Calculated properties

## anti-CdCl2-type Cs2O in R-3m, (11-20) surface, 10.3 Å film
SevenNet-l3i5 (machine-learned potential) results
surface energy: 0.24 J/m²

## Cu3Sn (0001) in P6_3/mmc, hexagonal, film thickness 4.3 Å
PBEsol+D3 results
remark: doubtful: it includes the strain energy of another functional's geometry
surface energy: 1.64 J/m²

## lithium iron arsenide (LiFeAs) in P4/nmm, tetragonal, (100) face, film thickness 7.6 Å
r²SCAN results
remark: doubtful: it includes the strain energy of another functional's geometry
surface energy: 0.84 J/m²

## Ta2Mo3 (010) in Fmmm, orthorhombic, film thickness 6.9 Å
r²SCAN results
remark: doubtful: it includes the strain energy of another functional's geometry
surface energy: 2.91 J/m²

## Ti2Co2NiSi4 in P3m1, (11-20) surface, 7.5 Å film
SevenNet-l3i5 (machine-learned potential) results
surface energy: 1.63 J/m²

## Sr2HfTiO6 in I4/m, (100) surface, 5.5 Å film
PBEsol+U results
remark: doubtful: it includes the strain energy of another functional's geometry
surface energy: 1.25 J/m²

## ThCr2Si2-type BaRu2As2 (101) in I4/mmm, tetragonal, film thickness 11.9 Å
GGA-PBE results
surface energy: 1.19 J/m²

## LaRh2As2 (100) in P4/nmm, tetragonal, film thickness 8.7 Å
GGA-PBE results
surface energy: 0.92 J/m²

## CaCd2As2 in P-3m1, (11-20) surface, 8.9 Å film
PW91 results
remark: doubtful: it includes the strain energy of another functional's geometry
surface energy: 0.60 J/m²

## RbMnTe2 in I-4m2, (100) surface, 4.3 Å film
GGA-PBEsol results
surface energy: 0.36 J/m²

## CoAuAgGa in P4mm, (110) surface, 4.1 Å film
GGA-PBEsol results
surface energy: 1.29 J/m²

## orthorhombic zinc germanium dinitride (100), film thickness 8.1 Å
MACE-MPA-0 (machine-learned potential) results
surface energy: 1.50 J/m²

## Ga6P5As (100) in C2, monoclinic, film thickness 5.9 Å
MACE-MPA-0 (machine-learned potential) results
surface energy: 0.75 J/m²

## rock-salt lead monoselenide (110), film thickness 8.6 Å
PET-MAD-S 1.6 (machine-learned potential) results
surface energy: 0.28 J/m²

## HfSnO4 (100) in C2/m, monoclinic, film thickness 10.5 Å
GGA-PBE results
surface energy: 1.15 J/m²

## Heusler Ni2MnSn (110) in Fm-3m, cubic, film thickness 4.3 Å
PET-OMat-S (machine-learned potential) results
surface energy: 1.25 J/m²

## AuCuSn2 (11-20) in P-3m1, trigonal, film thickness 8.5 Å
SevenNet-l3i5 (machine-learned potential) results
surface energy: 0.57 J/m²

## Cd2SSe (100) in P4/nmm, tetragonal, film thickness 8.0 Å
PET-OMat-S (machine-learned potential) results
surface energy: 0.16 J/m²

## cubic gallium monoarsenide (110), film thickness 14.2 Å
bond-order (force field) results
surface energy: 1.09 J/m²
measured: surface energy = 0.86 J/m² (zinc-blende, (110) face)

## CoPdGe2 (100) in Pmn2_1, orthorhombic, film thickness 6.8 Å
GGA-PBEsol results
surface energy: 1.64 J/m²

## AuCu2 (11-20) in P-3m1, trigonal, film thickness 4.2 Å
PET-OMat-S (machine-learned potential) results
surface energy: 1.25 J/m²

## PbSnTe2 (11-20) in R-3m, rhombohedral, film thickness 8.9 Å
SCAN results
remark: doubtful: it includes the strain energy of another functional's geometry
surface energy: 0.25 J/m²

## Cd3Se2Te in Cmc21, (110) surface, 8.7 Å film
GGA-PBEsol results
surface energy: 0.26 J/m²

## rutile-type vanadium difluoride (001), film thickness 6.6 Å
GGA-PBE results
surface energy: 0.93 J/m²